Sc8As3PSe4 [R-3m] by DFT (r2SCAN) -> heat of formation -1.80 eV per atom
lithium zirconium titanium oxide (Li$_{4}$ZrTiO$_{6}$) [C2] by DFT (PBEsol) -> heat of formation -2.78 eV per atom
Sc$_{3}$Sn intermetallic [Pm$\bar{3}$m] by DFT (PBEsol) -> heat of formation -0.47 eV per atom
Ca$_{4}$Cd$_{2}$AsPSb$_{2}$ [Cm] by DFT-LDA -> heat of formation -0.92 eV per atom